When the (11-20) surface of CoNiSi4 in R-3m (7.5 Å film) is calculated with WC, the density of states within about 0.2 eV of the Fermi level is 0.378 states/eV per atom.
When a FeGeSi(0 1 0) slab in Ima2 (film 8.5 angstroms in thickness) is calculated with PBEsol, the density of states within about 0.2 eV of the Fermi level is 0.620 states/eV per atom, the spin polarisation near the Fermi level is -14.34 % and the largest spin moment on one atom is 1.155 μB.